Simulation summary

Ge vacancy defect near the (001) Ge/HfO2 interface, 1.8 Å into the Ge from interface 1, the upper (001) face of Ge against HfO2, at a site bonded to 4 Ge by HSE06 (remark: one site in one model; one charge is only metastable; the defect moves or rebonds away from this site; includes a wider rearrangement of the stack; not converged with the cell's size; this method missed its lab check) → trap energy ET − EV for the +2/+1 transition, referenced to the Ge valence band 1.09 eV, separation of the Ge conduction-band bottom from the +2/+1 charge-state transition level, E_CBM − ε -0.43 eV, (+2/+1) charge transition level above the VBM of amorphous HfO2 2.96 eV, thermodynamic transition level (+2/+1), energy below the conduction band minimum of amorphous HfO2 2.60 eV, trap energy ET − EV for the +2/-2 transition, referenced to the Ge valence band 0.88 eV, separation of the Ge conduction-band bottom from the +2/-2 charge-state transition level, E_CBM − ε -0.21 eV
O dangling bond with one Ge backbond close to the interface of GeO2 on Ge(111), 5.3 Å into the amorphous GeO2 from interface 2 by HSE06 (remark: one site in one model; one charge is only metastable; this method missed its lab check) → trap energy ET − EV for the 0/-1 transition, referenced to the Ge valence band -0.60 eV